[DFT (r2SCAN)] Ag2AuIn (space group I4/mmm): CIELAB lightness = 93, redness (a*) = -2, color parameter b* = 0.00, C* (CIELAB color) = 2
[DFT (r2SCAN)] monoclinic IrPt₂B₂ (iridium platinum boride) (space group C2/m, No. 12): CIELAB lightness = 76, redness (a*) = 1, color parameter b* = 3, C* (CIELAB color) = 3
[DFT (r2SCAN)] monoclinic Sc-Pd-Ag compound ScPd₄Ag (space group C2/m, No. 12): CIELAB lightness = 80, redness (a*) = -1, color parameter b* = 1, C* (CIELAB color) = 2
[DFT (r2SCAN)] rhombohedral Y-Cu-Ag compound YCu₉Ag₂ (space group R3̄m, No. 166): CIELAB lightness = 83, redness (a*) = 4, color parameter b* = 3, C* (CIELAB color) = 5